{"compound": "AlCu2Rh", "space_group": "P4/mmm", "method": "r2SCAN meta-GGA", "calculated bandgap energy [eV]": 0.00}
{"compound": "Ga2ZnPt3", "space_group": "P4/mmm", "method": "HSE06 hybrid DFT", "calculated bandgap energy [eV]": 0.00}
{"compound": "dehydroxylated pyrophyllite (Al2Si4O11)", "space_group": "P-1", "system": "+2.25% biaxial strain in the (001) plane, other dimensions held", "method": "DD-PBE0", "calculated bandgap energy [eV]": 8.52}
{"compound": "ordered Ga0.4Al0.6P", "space_group": "R3m", "system": "under 4 GPa pressure", "method": "DFT-LDA", "calculated bandgap energy [eV]": 1.25}